When an ordered alloy with Ga on 1 of 2 Al sites in AlN in P63mc (wurtzite structure, neutral AlGaN2 cell of symmetry P3m1, Ga fills whole (0001) planes, in shear on (10-10) along [-12-10], other stresses relaxed) is calculated with HSE06 on r2SCAN geometries (remark: on a coarse k-mesh that may miss the band edges), the band gap (from the highest filled to the lowest empty level, so zero if the guest adds carriers, at r2SCAN's highest stress) is 3.35 eV.

We ran r²SCAN on decohesion at a (01-12) layer of interstitial hydrogen atoms in Al2O3 in R-3c (corundum-type structure, 8.2 H per nm² or 2 per primitive cell of the plane, neutral cell, cut between atomic planes 1.35 Å apart, with O outermost on both sides, with H in the crystal before cleaving) (remark: on a k-mesh that may miss the band edges) and found that its calculated band gap (with any defect levels) is 6.50 eV.

We ran HSE on the (102) boundary between rutile TiO2 grains tilted symmetrically about [010] (remark: from thin grains and few k-points, so it can be tenths of an eV off; may depend on the cell's size) and found that its calculated band gap is 3.58 eV, its highest occupied level relative to the bulk valence band maximum is -0.09 eV and its lowest empty level relative to the bulk conduction band minimum is 0.10 eV.

When decohesion at a (111) layer of interstitial hydrogen atoms in Ge in Fd-3m (7.16 H per nm² or 1 per primitive cell of the plane, neutral cell, cut between atomic planes 2.46 Å apart) is calculated with r²SCAN (remark: the electronic state may change as the cut opens; the guests' form in the crystal is probably only metastable; on a k-mesh that may miss the band edges), the calculated band gap (at a rigid opening of 2.2 Å) is 0.00 eV.

When the Σ9 (771)/(-5-57)[1-10] asymmetric tilt grain boundary in diamond-cubic C is calculated with HSE (remark: from thin grains and few k-points, so it can be tenths of an eV off; the two grains' band edges are offset, which narrows the gap; a lower structure may exist), the calculated band gap is 3.23 eV, the highest occupied level relative to the bulk valence band maximum is -0.28 eV and the lowest empty level relative to the bulk conduction band minimum is -2.21 eV.

When LiNbO3 in R3c (LiNbO3-type structure, in shear on (0001) along [-1100], other stresses relaxed) is calculated with HSE06 on r2SCAN geometries (remark: on a coarse k-mesh that may miss the band edges), the band gap (at r2SCAN's highest stress) is 5.30 eV.

When free-standing monolayer WS2 (2H) under 4% biaxial tension is calculated with dielectric-dependent range-separated hybrid r2SCAN, the calculated band gap is 1.91 eV.

When the Σ37 (610)[001] symmetric tilt grain boundary in diamond-cubic Si is calculated with HSE (remark: from thin grains and few k-points, so it can be tenths of an eV off), the calculated band gap is 1.51 eV, the highest occupied level relative to the bulk valence band maximum is -0.23 eV and the lowest empty level relative to the bulk conduction band minimum is 0.14 eV.

We ran HSE06 on r2SCAN geometries on GaAs in F-43m (under a constant hydrostatic pressure of 8 GPa, in tension along [100], other stresses relaxed, stress and strain counted from the hydrostatic state) (remark: past the first instability in r2SCAN; on a coarse k-mesh that may miss the band edges) and found that its band gap (at r2SCAN's highest stress) is 0.00 eV.

When free-standing monolayer 2H-MoSe2 is calculated with HSE, the calculated band gap is 1.98 eV.

When the (-301) twin boundary in monoclinic HfO2 is calculated with HSE (remark: from thin grains and few k-points, so it can be tenths of an eV off; the two grains' band edges are offset, which narrows the gap; a lower structure may exist), the calculated band gap is 5.21 eV, the highest occupied level relative to the bulk valence band maximum is 0.23 eV and the lowest empty level relative to the bulk conduction band minimum is -0.01 eV.

When InP in F-43m (in shear on (111) along [-1-12], other stresses relaxed) is calculated with HSE06 on r2SCAN geometries (remark: past the first instability in r2SCAN; on a coarse k-mesh that may miss the band edges), the band gap (at r2SCAN's highest stress) is 0.00 eV.

When BaTiO3 in P4mm (tetragonal perovskite structure, in shear on (010) along [100], other stresses relaxed) is calculated with HSE06 on r2SCAN geometries (remark: in r2SCAN the structure is unstable, or nearly so, even before it's strained; on a coarse k-mesh that may miss the band edges), the band gap (at r2SCAN's highest stress) is 2.30 eV.

We ran HSE on the Σ11 (77-1)/(-5-57)[1-10] asymmetric tilt grain boundary in rock-salt MgO (remark: from thin grains and few k-points, so it can be tenths of an eV off; the two grains' band edges are offset, which narrows the gap) and found that its calculated band gap is 4.06 eV, its highest occupied level relative to the bulk valence band maximum is 0.78 eV and its lowest empty level relative to the bulk conduction band minimum is -1.40 eV.

We ran HSE06 on r2SCAN geometries on GaN in P6_3mc (wurtzite structure, under a constant hydrostatic pressure of 4 GPa, in tension along [0001], other stresses relaxed, stress and strain counted from the hydrostatic state) (remark: on a coarse k-mesh that may miss the band edges) and found that its band gap (at r2SCAN's highest stress) is 1.61 eV.

When BN in F-43m (in shear on (111) along [1-10], other stresses relaxed) is calculated with r²SCAN (remark: on a k-mesh that may miss the band edges), the calculated band gap (at 17.5% shear strain) is 2.64 eV, the calculated band gap (at 21% shear strain) is 2.21 eV, the calculated band gap (at 24.5% shear strain) is 1.82 eV, the calculated band gap (at 28% shear strain) is 1.47 eV, the calculated band gap (at 28.9% shear strain) is 1.37 eV and the calculated band gap (at 29.3% shear strain) is 1.32 eV.

When brittle cleavage parallel to the (0001) crystallographic plane of SiC in P6_3mc (4H polytype, cut between atomic planes 1.89 Å apart, with Si outermost on one side and C on the other) is calculated with r²SCAN (remark: on a k-mesh that may miss the band edges), the calculated band gap (at a rigid opening of 0.15 Å) is 2.46 eV, the calculated band gap (at a rigid opening of 0.3 Å) is 2.16 eV, the calculated band gap (at a rigid opening of 0.45 Å) is 1.86 eV, the calculated band gap (at a rigid opening of 0.52 Å) is 1.73 eV, the calculated band gap (at a rigid opening of 0.6 Å) is 1.58 eV and the calculated band gap (at a rigid opening of 0.8 Å) is 1.27 eV.

When LiTaO3 in R3c (LiNbO3-type structure, in uniaxial strain normal to (0001), lateral lattice held) is calculated with HSE06 on r2SCAN geometries (remark: past the first instability in r2SCAN; on a coarse k-mesh that may miss the band edges), the band gap (at r2SCAN's highest stress) is 5.54 eV.

We ran HSE06 on r2SCAN geometries on GaP in F-43m (in tension along [110], other stresses relaxed) (remark: on a coarse k-mesh that may miss the band edges) and found that its band gap (at r2SCAN's highest stress) is 0.34 eV.

When SiO2 in P3_121 (α-quartz structure, in compression along [0001], other stresses relaxed) is calculated with r²SCAN (remark: on a k-mesh that may miss the band edges; past the first instability in r2SCAN), the calculated band gap (at 24% compressive strain) is 5.25 eV.

We ran HSE06 on r2SCAN geometries on SrTiO3 in Pm-3m (cubic perovskite structure, in shear on (001) along [110], other stresses relaxed) (remark: in r2SCAN the structure is unstable, or nearly so, even before it's strained; on a coarse k-mesh that may miss the band edges) and found that its band gap (at r2SCAN's highest stress) is 1.44 eV.

We ran RPBE on rescaled r2SCAN geometries on a free-standing [10-10] NW (diameter 0.46 nm) of TaN in P-6m2 (8 atoms per repeat, as Ta4N4) (remark: partly reconstructed from the ideal cut) and found that its calculated band gap is 0.56 eV. In experiments on undoped TaN (ε, hexagonal, P-62m), the band gap is 0 eV (a metal, no gap).

When Si3N4 in P6_3/m (β-Si3N4-type structure, in tension along [10-11], other stresses relaxed) is calculated with HSE06 on r2SCAN geometries (remark: on a coarse k-mesh that may miss the band edges), the band gap (at r2SCAN's highest stress) is 2.66 eV.

When the (401) boundary between rutile SnO2 grains tilted symmetrically about [010] is calculated with HSE (remark: from thin grains and few k-points, so it can be tenths of an eV off; the two grains' band edges are offset, which narrows the gap; a lower structure may exist), the calculated band gap is 2.15 eV, the highest occupied level relative to the bulk valence band maximum is 0.47 eV and the lowest empty level relative to the bulk conduction band minimum is -0.02 eV.

When the (011) twin boundary in monoclinic ZrO2 is calculated with HSE (remark: from thin grains and few k-points, so it can be tenths of an eV off; the two grains' band edges are offset, which narrows the gap; may depend on the cell's size), the calculated band gap is 5.02 eV, the highest occupied level relative to the bulk valence band maximum is 0.04 eV and the lowest empty level relative to the bulk conduction band minimum is 0.22 eV.